Computed values

one Sn atom on free-standing monolayer 1H-MoS2 with two neighbouring empty S columns, where it lands
functional: r²SCAN+rVV10
shortest Sn-S distance: 2.84 Å